Calculated properties

DFT-PBE run on V₂CN(110) slab in P4/mmm, 8.3 Å film finished: work function φ = 4.0 eV
DFT (LDA) run on ordered Mg₀.₅Zn₀.₅O in C2/m, substitutional Cl on the O site (ClO) (next to 3 Mg and 3 Zn), 1 in 16 (remark: doubtful: it includes the strain energy of another functional's geometry) finished: substitution energy E_sub = 4.9 eV
vdW-DF run on LaMnSi2 in Cmcm, neutral Si vacancy (3-fold site), 32-atom cell, from the pure elements (remark: doubtful: it includes the strain energy of another functional's geometry) finished: formation enthalpy = 0.5 eV
DFT-PBEsol run on ordered Hf₀.₅Ti₀.₅O₂(010) slab in P2₁2₁2, 10.1 Å film finished: E_vac − E_VBM = 6.8 eV
PBE+D3 run on BiSbS₃ in Cm, nanosheet, 2 layers (remark: doubtful) finished: E_vac − E_VBM = 5.8 eV
PET-OMat-S (machine-learned potential) run on ordered In₀.₆Al₀.₄P₀.₂As₀.₈ in Cm finished: elastic Debye temperature θD = 290.7 K
DFT-PBEsol run on TiZr₄CN₄ in Immm finished: density of states within about 0.4 eV of the Fermi energy = 0.327 states/eV per atom
RPBE run on SnFeMn₂(100) slab in Ama2, 4.2 Å film (remark: doubtful: it includes the strain energy of another functional's geometry) finished: specific surface energy = 1.0 J/m²
DFT-PBEsol run on MnCrAs₂, (010)-cut slab, about 12 Å thick (on the ordered crystal's own axes), with Mo for the outermost Cr finished: calculated band gap Eg = 0.0 eV
DFT-PBE run on Al₃NiRu₂(010) slab in Cmmm, 18.5 Å film finished: density of states within about 0.2 eV of the Fermi energy = 0.353 states/eV per atom
DFT (r2SCAN) run on LaSiGeNbO₈ in I-4m2 finished: modulus of rigidity (Hill average) = 52.19 GPa, Young's modulus (Voigt–Reuss–Hill average) = 142.3 GPa, elastic modulus C11 = 296.9 GPa, elastic modulus C12 = 56.69 GPa, elastic modulus C13 = 114.0 GPa, elastic modulus C33 = 459.0 GPa
DFT-PBE run on Zr3NbN4 in Pm-3m finished: crystal density = 7.449 g/cm^3, mean NN distance = 2.275 angstrom, lattice parameter a = 4.550 angstrom, avg. distance from Zr to its 6 NNs = 2.275 angstrom, avg. distance from Nb to its 6 NNs = 2.275 angstrom